## HfO2 (Pca21), N on O's site next to Sc on Hf's site, charge +3, spin 1/2, on the O site with 3 Hf at a mean 2.10 Å, about C1 symmetry
DD-PBE0 on HSE06 geometries results
remark: the electron may be partly the host's own
net spin on all the Hf atoms: 0.02 electrons
net spin on all the N atoms: 0.56 electrons
net spin on all the O atoms: 0.41 electrons
net spin on all the Sc atoms: 0.01 electrons

## HZO (No. 7), complex formed by an Y-on-Zr substitution and a Sc-on-Hf substitution, spin-1/2 center of approximate C1 symmetry in the -1 charge state, polar o-phase, Hf and Zr ordered on alternate (001) planes
DD-PBE0 on HSE06 geometries results
remark: this charge is never the stable one
net spin on all the Hf atoms: -0.01 electrons
net spin on all the O atoms: 1.03 electrons
net spin on all the Sc atoms: -0.01 electrons
net spin on all the Y atoms: 0.00 electrons
net spin on all the Zr atoms: -0.01 electrons